{"formula": "cobalt metal (Co)", "sg": "P6₃/mmc", "case": "brittle cleavage along a (0001) sheet of Te solutes occupying Co lattice sites, 4.78 Te per nm² or 1 per 4 primitive cells of the plane, neutral cell, cut between atomic planes 1.98 Å apart", "xc": "GGA-PBEsol", "rigid separation energy (at a rigid opening of 2.2 Å) [J/m²]": 3.495, "rigid separation energy (rigidly separated, far apart) [J/m²]": 3.741}
{"formula": "aluminium (Al)", "sg": "Fm3̄m", "case": "mode I cleavage on (211), cut between atomic planes 0.81 Å apart", "xc": "r²SCAN", "rigid separation energy (at a rigid opening of 0.15 Å) [J/m²]": 0.064, "rigid separation energy (at a rigid opening of 0.3 Å) [J/m²]": 0.217, "rigid separation energy (at a rigid opening of 0.45 Å) [J/m²]": 0.414, "rigid separation energy (at a rigid opening of 0.54 Å) [J/m²]": 0.542, "rigid separation energy (at a rigid opening of 0.6 Å) [J/m²]": 0.627, "rigid separation energy (at a rigid opening of 0.8 Å) [J/m²]": 0.898}
{"formula": "elemental rhodium (Rh)", "sg": "Fm3̄m", "case": "cleavage along a (111) plane decorated with N interstitials, 4.0 N per nm² or 1 per 4 primitive cells of the plane, neutral cell, cut between atomic planes 2.19 Å apart", "xc": "r²SCAN", "rigid separation energy (rigidly separated, far apart) [J/m²]": 3.431}
{"formula": "titanium(III) nitride (TiN)", "sg": "Fm3̄m", "case": "mode I cleavage on (100), cut between atomic planes 2.12 Å apart, with Ti and N outermost on both sides", "xc": "r²SCAN", "rigid separation energy (at a rigid opening of 1.05 Å) [J/m²]": 2.548, "rigid separation energy (at a rigid opening of 1.4 Å) [J/m²]": 2.948, "rigid separation energy (at a rigid opening of 1.9 Å) [J/m²]": 3.217, "rigid separation energy (at a rigid opening of 2.6 Å) [J/m²]": 3.392, "rigid separation energy (at a rigid opening of 3.6 Å) [J/m²]": 3.512, "rigid separation energy (rigidly separated, far apart) [J/m²]": 3.600}
{"formula": "boron nitride (BN)", "sg": "P6₃/mmc", "case": "mode I cleavage on (101̄0), layered hexagonal structure, cut between atomic planes 1.44 Å apart, with B and N outermost on both sides", "xc": "r2SCAN+rVV10", "rigid separation energy (at a rigid opening of 1.4 Å) [J/m²]": 10.126, "rigid separation energy (at a rigid opening of 1.9 Å) [J/m²]": 11.426, "rigid separation energy (at a rigid opening of 2.6 Å) [J/m²]": 12.175, "rigid separation energy (at a rigid opening of 3.6 Å) [J/m²]": 12.435, "rigid separation energy (rigidly separated, far apart) [J/m²]": 12.527}
{"formula": "copper (Cu)", "sg": "Fm3̄m", "case": "mode I cleavage on (311), cut between atomic planes 1.08 Å apart", "xc": "r²SCAN", "rigid separation energy (at a rigid opening of 1.4 Å) [J/m²]": 2.532, "rigid separation energy (at a rigid opening of 1.9 Å) [J/m²]": 3.090, "rigid separation energy (at a rigid opening of 2.6 Å) [J/m²]": 3.506, "rigid separation energy (at a rigid opening of 3.6 Å) [J/m²]": 3.725, "rigid separation energy (rigidly separated, far apart) [J/m²]": 3.806}
{"formula": "carbon (C)", "sg": "Fd3̄m", "case": "mode I cleavage on (100), cut between atomic planes 0.89 Å apart", "xc": "r²SCAN", "rigid separation energy (at a rigid opening of 1.05 Å) [J/m²]": 15.498, "rigid separation energy (at a rigid opening of 1.4 Å) [J/m²]": 17.378, "rigid separation energy (at a rigid opening of 1.9 Å) [J/m²]": 18.109, "rigid separation energy (at a rigid opening of 2.6 Å) [J/m²]": 18.388, "rigid separation energy (at a rigid opening of 3.6 Å) [J/m²]": 18.531, "rigid separation energy (rigidly separated, far apart) [J/m²]": 18.546}
{"formula": "Ru", "sg": "P63/mmc", "case": "cleavage through a sheet of S on Ru sites in the (0001) plane, 3.95 S per nm² or 1 per 4 primitive cells of the plane, neutral cell, cut between atomic planes 2.13 Å apart", "xc": "r²SCAN", "rigid separation energy (at a rigid opening of 0.25 Å) [J/m²]": 0.378, "rigid separation energy (at a rigid opening of 0.45 Å) [J/m²]": 0.935, "rigid separation energy (at a rigid opening of 0.49 Å) [J/m²]": 1.052, "rigid separation energy (at a rigid opening of 0.65 Å) [J/m²]": 1.517, "rigid separation energy (at a rigid opening of 0.9 Å) [J/m²]": 2.188, "rigid separation energy (at a rigid opening of 1.4 Å) [J/m²]": 3.198}